Q: What does r²SCAN give for AgRhS₂ (C2/m)?
A: The density is 6.13 g/cm³, the energy above competing phases is 18 meV/atom and the cohesive energy is 4.00 eV/atom.

Q: What does r²SCAN give for KHfF₅ (Cmce)?
A: The density is 5.16 g/cm³, the energy above competing phases is 18 meV/atom and the cohesive energy is 5.50 eV/atom.

Q: What does GGA-PBEsol give for Ti₂CrFe₄Be (P4/mmm)?
A: The density is 7.15 g/cm³ and the states at Fermi level is 0.22 per eV per atom.

Q: What does r2SCAN+rVV10 give for CsKAu₂ (P6̄m2)?
A: The density is 6.48 g/cm³, the energy above competing phases is 42 meV/atom, the cohesive energy is 2.59 eV/atom and the states at Fermi level is 0.34 per eV per atom.

Task: estimate the r²SCAN result for Nb₁₂GaGe₂Te (Fm3̄).
Answer: density 8.68 g/cm³, cohesive energy 5.92 eV/atom and states at Fermi level 1.203 per eV per atom

Q: What does LDA give for AgIBr (P1̄)?
A: The density is 6.18 g/cm³ and the states at Fermi level is 0.53 per eV per atom.

Q: What does r²SCAN give for Li₂CaMgCl₆ (C2/m)?
A: The density is 2.16 g/cm³, the energy above competing phases is 17 meV/atom and the cohesive energy is 3.76 eV/atom.

Q: What does r²SCAN give for Th₂In (P6₃/mmc)?
A: The density is 10.54 g/cm³, the cohesive energy is 4.99 eV/atom and the states at Fermi level is 1.448 per eV per atom.

Task: estimate the optB86b-vdW result for InSnCl₃ (R3̄).
Answer: density 3.71 g/cm³ and energy above competing phases 34 meV/atom

Task: estimate the r2SCAN+rVV10 result for KInTe₂ (I4/mcm).
Answer: density 5.01 g/cm³, energy above competing phases -98 meV/atom and cohesive energy 3.03 eV/atom

Q: What does r²SCAN give for Ni3In2S2 (R-3m)?
A: The density is 6.94 g/cm³, the energy above competing phases is -66 meV/atom, the cohesive energy is 4.01 eV/atom and the states at Fermi level is 0.42 per eV per atom.

Q: What does r2SCAN+rVV10 give for Ag2BaSnTe4 (I222)?
A: The density is 6.08 g/cm³, the cohesive energy is 3.39 eV/atom and the states at Fermi level is 0.032 per eV per atom.

Q: What does r2SCAN+D3 give for Be(NH₂)₂ (Ibam)?
A: The density is 1.35 g/cm³ and the energy above competing phases is 15 meV/atom.

Task: estimate the r2SCAN+rVV10 result for K₃TaSe₄ (I4̄3m).
Answer: density 4.07 g/cm³, energy above competing phases 28 meV/atom and cohesive energy 4.04 eV/atom

Q: What does r²SCAN give for V2H (Pn-3m)?
A: The density is 5.60 g/cm³, the energy above competing phases is 249 meV/atom, the cohesive energy is 3.83 eV/atom and the states at Fermi level is 1.13 per eV per atom.

Task: estimate the r2SCAN+rVV10 result for RbCuSe (Cmcm).
Answer: density 4.29 g/cm³ and cohesive energy 3.30 eV/atom

Task: estimate the r2SCAN+rVV10 result for Ga2GeS4 (P-3m1).
Answer: density 3.78 g/cm³, energy above competing phases 85 meV/atom and cohesive energy 3.79 eV/atom

Task: estimate the r2SCAN+rVV10 result for Hf₂TiGeO₈ (I4̄).
Answer: density 8.06 g/cm³, energy above competing phases -2 meV/atom and cohesive energy 7.03 eV/atom

Q: What does r²SCAN give for Li₁₃Mg₈Cu₁₅Sb₄ (P3̄m1)?
A: The density is 4.45 g/cm³, the energy above competing phases is 34 meV/atom, the cohesive energy is 2.90 eV/atom and the states at Fermi level is 0.24 per eV per atom.

Task: estimate the r2SCAN+rVV10 result for RbNaBr₂ (Fd3̄m).
Answer: density 3.44 g/cm³, energy above competing phases 30 meV/atom and cohesive energy 3.09 eV/atom

Task: estimate the r²SCAN result for ScIr₂Zn (Fm3̄m).
Answer: density 13.67 g/cm³, energy above competing phases 53 meV/atom, cohesive energy 5.60 eV/atom and states at Fermi level 0.46 per eV per atom

Task: estimate the GGA-PBE result for La5RhCuAl (Amm2).
Answer: density 6.58 g/cm³, energy above competing phases 83 meV/atom, cohesive energy 4.52 eV/atom and states at Fermi level 1.13 per eV per atom

Task: estimate the r²SCAN result for KNbSiO₅ (P4₁).
Answer: density 3.32 g/cm³, energy above competing phases 27 meV/atom and cohesive energy 6.14 eV/atom

Q: What does r2SCAN+rVV10 give for Ge₂P₂Se₆ (R3̄)?
A: The density is 4.52 g/cm³, the energy above competing phases is 60 meV/atom and the cohesive energy is 3.30 eV/atom.
In the lab, Ge2P2Se6 (amorphous) shows a density of 3.9 g/cm³ (glass).